According to RPBE, TiGe3As4O2 (space group P1) (remark: doubtful: it includes the strain energy of another functional's geometry) has a mixing enthalpy with respect to Cmc21 Ge2As2O and Cmc21 Ti2As2O of 72.65 meV/atom.